{"formula": "Au2Ag3 intermetallic", "sg": "C2/m, no. 12", "case": "neutral interstitial B atom (B_{i}), silver-rich, 30 atoms/cell", "xc": "r²SCAN+SOC", "remark": "doubtful: it includes the strain energy of another functional's geometry", "formation energy [eV]": 1.9}
{"formula": "ScPtGaAl intermetallic", "sg": "Cmc21, no. 36", "case": "(010) slab, thickness t = 9.7 Å", "xc": "HISS", "work function [eV]": 3.5}